DFT results

Formula, Symmetry, System, Method, Remark, Result
Si dangling bond backed by C_2O in the interface region of SiO2 on the 3C-SiC(001) substrate, -, "0.8 Å into the 3C-SiC from interface 1, total charge 0, reaction: Si• + H2O → Si-OH + H", RPBE, "one path at one site in one model; the bonds that change differ from those named; a higher saddle may be missing; more than one step, with one saddle converged; the products have a lower arrangement; not checked against measurements", "activation energy for the reverse reaction, Ea,r 0.40 eV"
(101)-oriented alpha-cristobalite SiO2 with a silanol number of 4.9 OH/nm2 (all single silanols), -, "reaction Zr-O-H* + Ti(OMe)4 → Zr-O-Ti(OMe)3* + MeOH (next cycle's ligand exchange; following O-H* + ZrCl4 → O-ZrCl3* + HCl and then O-ZrCl3* + H2O → O-ZrCl2(OH)* + HCl and then O-ZrCl2(OH)* + H2O → O-ZrCl(OH)2* + HCl and then O-ZrCl(OH)2* + H2O → O-Zr(OH)3* + HCl; the grafted Zr is bonded to one O and one OH of the surface), 1.63 nm² supercell", r2SCAN+rVV10, -, calculated thin-slab Eg including surface states prior to reaction 6.41 eV; calculated HOMO–LUMO gap of the thin slab at the TS (including surface states) 4.28 eV; calculated thin-slab band gap with surface states for the product surface after any gaseous product has desorbed 4.63 eV
HZO (HfZrO4), Pc, "W(Hf)–O(i) center, polar orthorhombic phase, Hf and Zr in alternate (001) planes, charge -2, spin 1, about C1 symmetry, nucleus: Zr with 8 O at 2.06 to 2.87 Å, 3.51 Å from the atom with the most spin", DD-PBE0 on HSE06 geometries, -, site spin magnetisation (Voronoi-cell integration) 0.004 electrons
the reaction Si2Cl6* → SiCl2SiCl3* + Cl* on Si-terminated CoSi2(111) precovered with 0.7 iPr-dad per nm², -, "1.49 nm² cell, iPr-dad: 1,4-diisopropyl-1,4-diazabutadiene", RPBE//rev-vdW-DF2, "the reactant is unbound in this method, so this means little", forward activation barrier from the adsorbed reactant 1.61 eV
wurtzite gallium nitride, P63mc, "As(N)–F(i) center, Q = 0, S = 1/2, point group ~Cs", r2SCAN on HSE06 geometries, this charge is never the stable one, total arsenic spin population 0.36 electrons; total fluorine spin population 0.12 electrons; total gallium spin population 0.19 electrons; total nitrogen spin population 0.33 electrons
Cu2O, Pn-3m, "Mg on Cu's site, net spin 1 μB at charge 0 and 0 μB at charge -1, in a metastable form at charge 0", hybrid DFT (HSE06), such values missed their lab check, structural relaxation energy of the q = 0 state from the atomic positions of the q = -1 state 0.19 eV; Huang–Rhys S of the final charge state 0 after a vertical transition at the geometry of charge state -1 15; effective phonon frequency ħΩ for charge state 0 in the 0/-1 configuration coordinate diagram 11 meV; structural relaxation energy of the q = -1 state from the atomic positions of the q = 0 state 0.19 eV; Huang–Rhys S of the final charge state -1 after a vertical transition at the geometry of charge state 0 13; effective phonon frequency ħΩ for charge state -1 in the 0/-1 configuration coordinate diagram 12 meV
"dimerized Si(100) (2×1) fully covered by OH/H pairs, one per dimer, with the OH groups in line along one side of the row", -, "Si atom (bonded to 2 H, and to O of the surface) of intact adsorbed SiH2, surface coverage 0.85 nm⁻²", PBEsol ΔSCF on r2SCAN+rVV10 geometries, "not checked against measurements; the surface is metastable, as it has a lower form; at best metastable, as a reacted form is lower", EB(Si 2p3/2) − EB(Si 2p3/2 of Si bonded to 2 H in gas-phase SiH2) -3.96 eV
"Si-O scission of Si(C(CH3)3)(OH)2-OSiH3 by HF + H3O⁺, aqueous phase, low-k or silane-monolayer cluster model", -, "3 more waters included explicitly, 1 mol dm⁻³ etchant with its components already associated, proceeds associatively", ωB97M-V/SMD//B3LYP-D4, this method missed its lab check, "gas-phase electronic component of the free-energy barrier at 25 °C -71.5 kJ/mol; ΔΔG‡_solv (continuum model, 25 °C) 76.5 kJ/mol; zero-point correction to the Gibbs free energy barrier at 25 °C 11.4 kJ/mol; thermal enthalpy component of the free energy barrier at 25 °C -2.5 kJ/mol; entropy term (-TΔS) of the free energy barrier at 25 °C 61.6 kJ/mol"
amorphous In-Ga-Zn oxide (In:Ga:Zn = 1:3:6), -, "O atom (bonded to 1 In and 2 Ga at 1.83 to 2.10 Å), defect-free, quenched sample 5", DFT (r2SCAN), such values missed their lab check; a learned potential made the glass, oxygen-17 quadrupolar coupling C_Q 5.11 MHz; quadrupole asymmetry parameter η 0.54
"MgO(100) slab, bare before O was replaced by 2 F at 5.7 per nm²", -, "recoil ejection of Mg from the surface, out-of-plane outward kick to Mg, recoil energy 13.44 eV, surface bonds 1 Mg-O and 4 Mg-F, 0.16 Å below the highest atom, 1.41 nm² cell, T 0 K, one MD run", r2SCAN molecular dynamics, -, rise in potential energy 5.29 fs into the simulation 1.01 eV; rise in potential energy 10.91 fs into the simulation 3.04 eV; rise in potential energy 16.14 fs into the simulation 5.01 eV; rise in potential energy 23.41 fs into the simulation 6.94 eV; rise in potential energy 32.16 fs into the simulation 8.44 eV; rise in potential energy 40.87 fs into the simulation 9.63 eV
ZrC, Fm-3m, interstitial Mn, DFT (r2SCAN), -, q_Bader(Mn) 0.67 e; Mn magnetic moment 2.46 μ_B; V_rel 18.1 Å3; minimum Mn-C distance 1.97 angstrom; minimum Mn-Zr distance 2.38 angstrom
bare Ni(111), -, "ordered monolayer of the thiol C12H23F3S (R-SH → RS* + ½ H2, R = 12,12,12-trifluorododecyl), 3.85 molecules per nm², 1 per cell", r2SCAN+rVV10 on rev-vdW-DF2 geometries, not checked against measurements, energy change per molecule on reaction of the gas with the uncoated surface (negative if energy is released) -2.84 eV; bare-substrate work function 5.00 eV